First-principles data

| compound | case | method | remark | result |
|---|---|---|---|---|
| gaseous SnHBr3 | name: tribromohydridotin | G0W0@ωB97X-D3(BJ)//ωB97X-D3(BJ) | - | ionisation energy of occupied level 1, counted from the highest, degenerate levels grouped 11.0 eV |
| gaseous FeCp(NH2) | name: amido(cyclopentadienyl)iron | G0W0@ωB97X-D3(BJ)//ωB97X-D3(BJ) | not checked against measurements | ionisation energy of occupied level 1, counted from the highest, degenerate levels grouped 7.7 eV; ionisation energy of occupied level 2, counted from the highest, degenerate levels grouped 7.8 eV; ionisation energy of occupied level 3, counted from the highest, degenerate levels grouped 8.3 eV; ionisation energy of occupied level 4, counted from the highest, degenerate levels grouped 8.6 eV; ionisation energy of occupied level 5, counted from the highest, degenerate levels grouped 9.0 eV; ionisation energy of occupied level 6, counted from the highest, degenerate levels grouped 9.1 eV |
| gaseous BCl3(thf) | name: trichloro(tetrahydrofuran)boron | G0W0@ωB97X-D3(BJ)//ωB97X-D3(BJ) | - | ionisation energy of occupied level 1, counted from the highest, degenerate levels grouped 10.4 eV; ionisation energy of occupied level 2, counted from the highest, degenerate levels grouped 10.8 eV; ionisation energy of occupied level 3, counted from the highest, degenerate levels grouped 11.4 eV; ionisation energy of occupied level 4, counted from the highest, degenerate levels grouped 11.5 eV; ionisation energy of occupied level 5, counted from the highest, degenerate levels grouped 11.7 eV; ionisation energy of occupied level 6, counted from the highest, degenerate levels grouped 12.3 eV |
| gaseous Sr(allyl) | name: (allyl)strontium | G0W0@ωB97X-D3(BJ)//ωB97X-D3(BJ) | not checked against measurements | ionisation energy of occupied level 1, counted from the highest, degenerate levels grouped 5.3 eV; ionisation energy of occupied level 2, counted from the highest, degenerate levels grouped 7.3 eV; ionisation energy of occupied level 3, counted from the highest, degenerate levels grouped 11.0 eV; ionisation energy of occupied level 4, counted from the highest, degenerate levels grouped 12.4 eV; ionisation energy of occupied level 5, counted from the highest, degenerate levels grouped 12.9 eV; ionisation energy of occupied level 6, counted from the highest, degenerate levels grouped 14.3 eV |
| gaseous TaF4(NHtBu) | name: (tert-butylamido)tetrafluorotantalum | G0W0@ωB97X-D3(BJ)//ωB97X-D3(BJ) | not checked against measurements | ionisation energy of occupied level 1, counted from the highest, degenerate levels grouped 10.4 eV; ionisation energy of occupied level 2, counted from the highest, degenerate levels grouped 12.2 eV; ionisation energy of occupied level 3, counted from the highest, degenerate levels grouped 12.8 eV; ionisation energy of occupied level 4, counted from the highest, degenerate levels grouped 13.2 eV; ionisation energy of occupied level 5, counted from the highest, degenerate levels grouped 13.6 eV; ionisation energy of occupied level 6, counted from the highest, degenerate levels grouped 13.8 eV |
| gaseous SiHCl | name: chlorosilylene | G0W0@ωB97X-D3(BJ)//ωB97X-D3(BJ) | - | ionisation energy of occupied level 1, counted from the highest, degenerate levels grouped 9.6 eV; ionisation energy of occupied level 2, counted from the highest, degenerate levels grouped 12.5 eV; ionisation energy of occupied level 3, counted from the highest, degenerate levels grouped 13.6 eV; ionisation energy of occupied level 4, counted from the highest, degenerate levels grouped 17.2 eV |
| gaseous RuS | name: ruthenium monosulfide | G0W0@ωB97X-D3(BJ)//ωB97X-D3(BJ) | not checked against measurements | ionisation energy of occupied level 1, counted from the highest, degenerate levels grouped 8.1 eV; ionisation energy of occupied level 2, counted from the highest, degenerate levels grouped 8.1 eV; ionisation energy of occupied level 3, counted from the highest, degenerate levels grouped 8.3 eV; ionisation energy of occupied level 4, counted from the highest, degenerate levels grouped 9.3 eV; ionisation energy of occupied level 5, counted from the highest, degenerate levels grouped 9.7 eV; ionisation energy of occupied level 6, counted from the highest, degenerate levels grouped 10.3 eV |
| gaseous c-C5F10 | name: decafluorocyclopentane | G0W0@ωB97X-D3(BJ)//ωB97X-D3(BJ) | - | ionisation energy of occupied level 1, counted from the highest, degenerate levels grouped 13.2 eV; ionisation energy of occupied level 2, counted from the highest, degenerate levels grouped 15.4 eV; ionisation energy of occupied level 3, counted from the highest, degenerate levels grouped 16.1 eV; ionisation energy of occupied level 4, counted from the highest, degenerate levels grouped 16.4 eV; ionisation energy of occupied level 5, counted from the highest, degenerate levels grouped 17.0 eV; ionisation energy of occupied level 6, counted from the highest, degenerate levels grouped 17.7 eV |
| gaseous Mg(SMe)2 | name: bis(methanethiolato)magnesium | G0W0@ωB97X-D3(BJ)//ωB97X-D3(BJ) | - | ionisation energy of occupied level 1, counted from the highest, degenerate levels grouped 8.9 eV |
| gaseous GeH2Br | name: bromogermyl radical | G0W0@ωB97X-D3(BJ)//ωB97X-D3(BJ) | not checked against measurements | ionisation energy of occupied level 1, counted from the highest, degenerate levels grouped 8.9 eV; ionisation energy of occupied level 2, counted from the highest, degenerate levels grouped 10.8 eV; ionisation energy of occupied level 3, counted from the highest, degenerate levels grouped 11.0 eV; ionisation energy of occupied level 4, counted from the highest, degenerate levels grouped 11.4 eV; ionisation energy of occupied level 5, counted from the highest, degenerate levels grouped 12.4 eV; ionisation energy of occupied level 6, counted from the highest, degenerate levels grouped 12.7 eV |
| gaseous Al(OAc)3 | name: tris(acetato)aluminium | G0W0@ωB97X-D3(BJ)//ωB97X-D3(BJ) | - | ionisation energy of occupied level 1, counted from the highest, degenerate levels grouped 11.5 eV |
| gaseous n-C3F7OCH3 | name: heptafluoropropyl methyl ether | G0W0@ωB97X-D3(BJ)//ωB97X-D3(BJ) | - | ionisation energy of occupied level 1, counted from the highest, degenerate levels grouped 12.6 eV; ionisation energy of occupied level 2, counted from the highest, degenerate levels grouped 13.3 eV; ionisation energy of occupied level 3, counted from the highest, degenerate levels grouped 13.9 eV; ionisation energy of occupied level 4, counted from the highest, degenerate levels grouped 15.1 eV; ionisation energy of occupied level 5, counted from the highest, degenerate levels grouped 15.7 eV; ionisation energy of occupied level 6, counted from the highest, degenerate levels grouped 16.0 eV |
| gaseous TeH(NCO) | name: hydrido(isocyanato)tellurium | G0W0@ωB97X-D3(BJ)//ωB97X-D3(BJ) | - | ionisation energy of occupied level 1, counted from the highest, degenerate levels grouped 8.7 eV |
| gaseous Ru(EtCp)Et | name: ethyl(ethylcyclopentadienyl)ruthenium | G0W0@ωB97X-D3(BJ)//ωB97X-D3(BJ) | not checked against measurements | ionisation energy of occupied level 1, counted from the highest, degenerate levels grouped 6.8 eV; ionisation energy of occupied level 2, counted from the highest, degenerate levels grouped 7.1 eV; ionisation energy of occupied level 3, counted from the highest, degenerate levels grouped 7.4 eV; ionisation energy of occupied level 4, counted from the highest, degenerate levels grouped 8.3 eV; ionisation energy of occupied level 5, counted from the highest, degenerate levels grouped 9.5 eV; ionisation energy of occupied level 6, counted from the highest, degenerate levels grouped 9.8 eV |
| gaseous VO | name: vanadium monoxide | G0W0@ωB97X-D3(BJ)//ωB97X-D3(BJ) | not checked against measurements | ionisation energy of occupied level 1, counted from the highest, degenerate levels grouped 7.4 eV; ionisation energy of occupied level 2, counted from the highest, degenerate levels grouped 8.6 eV; ionisation energy of occupied level 3, counted from the highest, degenerate levels grouped 11.9 eV; ionisation energy of occupied level 4, counted from the highest, degenerate levels grouped 12.1 eV; ionisation energy of occupied level 5, counted from the highest, degenerate levels grouped 26.5 eV; ionisation energy of occupied level 6, counted from the highest, degenerate levels grouped 27.4 eV |
| gaseous Ru(CO)3(PH3) | name: tricarbonyl(phosphine)ruthenium | G0W0@ωB97X-D3(BJ)//ωB97X-D3(BJ) | not checked against measurements | ionisation energy of occupied level 1, counted from the highest, degenerate levels grouped 7.6 eV; ionisation energy of occupied level 2, counted from the highest, degenerate levels grouped 7.8 eV; ionisation energy of occupied level 3, counted from the highest, degenerate levels grouped 8.5 eV; ionisation energy of occupied level 4, counted from the highest, degenerate levels grouped 9.5 eV; ionisation energy of occupied level 5, counted from the highest, degenerate levels grouped 11.8 eV; ionisation energy of occupied level 6, counted from the highest, degenerate levels grouped 14.0 eV |